DFT results

* AsH2(tBu) adsorbed on bare Cu(111), coverage 1.14 per nm², intact: r²SCAN+rVV10 shortest bond length between an As atom of the adsorbate and an Cu atom of the surface 2.35 Å
* the reaction RhHCl2* + H* → RhCl2* + H2* on Rh(111): rev-vdW-DF2 (remark: this method missed its lab check; only an estimate, as no saddle converged) barrier height from the separately adsorbed reactants 0.46 eV
* hydrogen interstitial (H_i) in a-In-Ga-Zn-O with In:Ga:Zn = 2:3:1, mean over 4 sites with 2 In around the site: HSE06 (remark: a learned potential made the glass; probably too shallow; leaves out levels buried in the valence band) ε_occ(H) − E_CBM, q = -1 -2.28 eV
* the reaction SiHI3* → SiHI2* + I* on Si-terminated TaSi2(10-12): harmonic transition-state theory on RPBE//rev-vdW-DF2 log10 of the reaction probability per incident gas molecule at 300 °C -10.4
* polar orthorhombic (Pca21) HfO2 with Gd on 6.25% of the cation sites and compensating vacancies on 1.56% of the O sites, (001) film at 0% biaxial strain, one quasi-random Hf30Gd2O63 cell: LDA (remark: not checked against measurements) unit-cell dimension a 5.199 Å, b 4.996 Å, unit-cell dimension along the c axis 5.029 Å
* a (001) superlattice of rutile TiO2 and ZrO2, 5 and 1 cation planes in turn, stress-free, space group Cmcm: PBEsol (remark: not checked against measurements; the rutile cell can't hold a distortion that may lower it) lowest Γ-point optical phonon frequency (36-atom cell, no LO-TO splitting) 24 cm-1, highest zone-centre optical phonon frequency in the 36-atom cell without LO-TO splitting 794 cm-1
* HBr on clean amorphous InGaZnO4, coverage 0.86 per nm², reacted: split into Br (on Zn) and H (on O), 1 Br-H bond opened: r²SCAN+rVV10 (remark: not checked against measurements; one small patch, and a learned potential made the glass) E_ads for reactive adsorption from the gas phase (negative if exothermic) -2.82 eV
* P21/c monoclinic ZrO2 with cation-site Al (3.12%) and anion-site F (1.56%), stress-free, one quasi-random Zr31AlO63F cell: r²SCAN+rVV10 average transverse effective charge Z*_T of Al 3.43 e, average transverse effective charge Z*_T of Zr 5.27 e, average transverse effective charge Z*_T of O -2.63 e, average transverse effective charge Z*_T of F -1.50 e
* an O vacancy near the interface of SiO2 on 4H-SiC(11-20), 0.0 Å into the amorphous SiO2 from interface 1, total charge 0, reaction: Si-Si + H2O → Si-OH + H-Si: r2SCAN (remark: one path at one site in one model; an end point may not be fully relaxed; may include a change elsewhere in the stack; not checked against measurements) initial-state energy relative to the isolated neutral site and gas-phase H2O 0.31 eV, energy of the transition state with respect to the neutral site plus free H2O 1.63 eV, E_FS − E(site⁰) − E(H2O, gas) -0.07 eV
* pseudomorphic Pb film on Nb(100): PBEsol (remark: the same calculation in r2SCAN+rVV10 missed its lab check on wetting; the program warned about an electronic state) −E_ads per atom for the first monolayer, relative to free atoms (positive = bound) 4.40 eV
* gas-phase reaction ZrCp2(OiPr)2 → ZrCp2(OH)(OiPr) + propene: PBE0-D3(BJ) transition-state imaginary wavenumber (magnitude) 1771 cm-1, TS C-H bond distance (cleaving bond) 1.470 Å, TS O-C bond distance (cleaving bond) 1.783 Å, O-H distance of the forming bond at the TS 1.180 Å
* β-Si3N4 (0001) facet functionalized with NH2 at 6.0/nm² and NH at 6.0/nm², surface N atom (bonded to 2 H and Si, and to Zr of the adsorbate; donating an H bond to N; level with the adsorbate-free surface's top heavy atom) beside intact adsorbed ZrCl4, coverage 0.67 per nm²: HSE06 ΔSCF on r²SCAN+rVV10 geometries (remark: its lab check passed, but had no case like this) nitrogen 1s ionisation energy referred to the adsorbate-free surface's vacuum level after calibration against a single measured line 402.72 eV, XPS chemical shift of N 1s from the substrate component 2.28 eV
* sapphire (Al2O3), defect pair of an aluminum monovacancy and a fluorine-for-oxygen substitution, charge 0, spin 1, about C1 symmetry, nucleus: Al with 6 O at 1.85 to 1.99 Å, 1.86 Å from the atom with the most spin: DD-PBE0 on HSE06 geometries ²⁷Al quadrupolar coupling constant -2.20 MHz, net spin within the atom's Voronoi cell -0.004 electrons
* clean Ge(001)-(2×1) with a top layer of Si, reaction SiH4(g) → SiH3* + H* (dissociative adsorption) at the two atoms of one dimer (bare Si and bare Si), 2.56 nm² cell: RPBE//r²SCAN+rVV10 (remark: not checked against measurements) E_ads before reaction (negative = bound) 0.04 eV, reaction energy relative to the separated reactants -1.61 eV
* (100) ScF3 at the fivefold site, reaction Sc* + PMe3(g) → Sc(PMe3)* at a top Sc atom (originally bonded to 5 F), 1.62 nm² cell: ωB97M-V//r²SCAN+rVV10 (remark: not checked against measurements) ΔE_uptake of the ligand -1.67 eV
* amorphous Ga-Zn oxide (Ga:Zn = 1:1), Zn atom (neighbours O at 1.89, 1.99 and 2.00 Å; nearest metal Zn at 2.85 Å; 2.96 Å from the defect) at an O vacancy (charge +1; the missing O was bonded to 2 Ga and 1 Zn; nearest metals Ga at 1.7 Å, Ga at 2.9 Å, Zn at 3.0 Å, Ga at 3.0 Å and Ga at 3.7 Å): r2SCAN (remark: a learned potential made the glass; this form is never the stable one in HSE06) local s spin magnetization inside the PAW sphere 0.001 electrons, α minus β p-electron population in the atom's PAW sphere 0.000 electrons, spin-up minus spin-down d occupation in the atom's PAW sphere 0.001 electrons
* bare W(110), surface W atom (bonded to 10 W, and to Ti of the adsorbate; 0.1 Å below the adsorbate-free surface's top heavy atom; W-W 2.66 to 3.27 Å, W-adsorbate Ti 2.55 Å) beside the adsorbed product of the step Ti(NMe2)4 → Ti(NMe2)3* + NMe2*, coverage 0.88 per nm²: PBEsol ΔSCF on r²SCAN+rVV10 geometries (remark: its lab check passed, but had no case like this; the product may have lower forms) W 4f7/2 binding energy (referenced to the Fermi level, calibrated to one measured line) 30.78 eV, XPS chemical shift of W 4f7/2 from the substrate component -0.61 eV
* hydroxylated monoclinic HfO2(001), with 7.6 bridging OH per nm², reaction O-H* + Sn(NMe2)4 → O-Sn(NMe2)3* + HNMe2 (first ligand exchange), 1.06 nm² cell: HSE06-D3(BJ)//r²SCAN+rVV10 (remark: not checked against measurements) E_ads before reaction (negative = bound) -2.13 eV, E_rxn (separated products vs. separated reactants) -1.66 eV, reaction energy from separated reactants to separated products, best site found -2.27 eV, energy of reaction from isolated reactants to adsorbed products, before any product desorbs -2.24 eV, product desorption energy 0.58 eV
* GaN(0001) with OH (θ = 0.75) and H2O (θ = 0.25) coadsorbed on separate surface Ga atoms, etch step *Ga + *OH + HF(g) + H2O(g) → *Ga-F + H2O(g) + H2O(g) (HF turning OH into H2O, with H2O as the proton's relay), 1.05 nm² cell: RPBE//r²SCAN+rVV10 (remark: not checked against measurements; the polar slab has an unscreened field; the surface is metastable, as it has a lower form) reaction energy at infinite separation of both reactants and products -0.34 eV, overall reaction energy at the most favorable site found, separated reactants to separated products -0.47 eV, energy of reaction from the isolated reactants to the adsorbed products, without desorption 0.24 eV, desorption energy of the two gaseous products together -0.58 eV
* wurtzite-type GaN with scandium on 50% of the cation sites, filling adjoining basal planes sequentially, stress-free, Ga24Sc24N48 cell: r²SCAN+rVV10 (remark: not checked against measurements) longitudinal wave velocity along the c axis at constant electric displacement 7.46 km s⁻¹
* *SiBr2Cl → *SiBr2 + *Cl on Mo5Si3(110) (Si-terminated): rev-vdW-DF2 (remark: not checked against measurements) reaction energy at infinite separation of the adsorbed species -0.87 eV
* amorphous 10:1:1 indium-gallium-zinc oxide, O atom (bonded to 3 In at 2.06 to 2.13 Å), defect-free, quenched sample 1: r2SCAN (remark: such values missed their lab check; a learned potential made the glass) oxygen-17 quadrupolar coupling C_Q 4.36 MHz, asymmetry η_Q of the quadrupole coupling tensor 0.35
* GaN, layered hexagonal, buckling suppressed by constraint, cation-site dopants Li (4.17%) and Zr (8.33%), stress-free, one quasi-random Ga42Zr4Li2N48 cell: r²SCAN+rVV10 effective coordination number of N 3.7, mean interatomic distance from N to its bonded neighbors 1.965 Å
* methylated amorphous SiO2 (a model of SiOCH), with 2.8 Si-CH3 and 1.4 OH per nm², reaction O-H* + SiCl4 → O-SiCl3* + HCl, 1.45 nm² cell, gas at 10 Pa: transition-state theory on ωB97M-V//r²SCAN+rVV10 (remark: r2SCAN+rVV10 missed its lab check on sticking probabilities; one patch of a glass that a learned potential made; the slab may have a lower form) log10 of net reaction events per site per second at 150 °C, disregarding competing reactions -7.6, log10 of net reaction events per site per second at 250 °C, disregarding competing reactions -6.2, log10 of net reaction events per site per second at 350 °C, disregarding competing reactions -5.3, log10 of net reaction events per site per second at 450 °C, disregarding competing reactions -4.6